Simulation summary

PtTe2 (platinum ditelluride) [P-3m1] | r²SCAN+rVV10 | rigidity modulus: 35.5 GPa | Young modulus: 88.3 GPa | transverse contraction ratio: 0.24 | mass density: 9.97 g/cc | B: 45.5 GPa | AU: 2.6 [experimental value: density = 10.16 g/cm³ (moncheite)]
NiRhTa2 [P4mm] | r2SCAN | ωp: 3.83 eV | r.m.s. Fermi speed: 4.24 ×10⁵ m/s | resistivity–mean free path product (ρλ): 15.2 ×10⁻¹⁶ Ω m² | ωp,min: 2.80 eV | largest principal plasma frequency: 4.25 eV | ρ0λ along the best axis: 12.2 ×10⁻¹⁶ Ω m²
BaBr6Zr [C2/m] | r²SCAN+rVV10 | number of electrons in occupied 5p states per Ba atom: 6.0 | barium 5p band centre (filled states only, valence band top at zero): -11.91 eV | number of electrons in occupied 4d states per Zr atom: 2.5 | number of electrons in occupied 4p states per Br atom: 5.5 | bromine 4p band centre (filled states only, valence band top at zero): -1.56 eV
MgTaB4 [Immm] | r2SCAN | C11: 616 GPa | C12: 72.7 GPa | C13: 86.3 GPa | C22: 590 GPa | C23: 98.0 GPa | C33: 428 GPa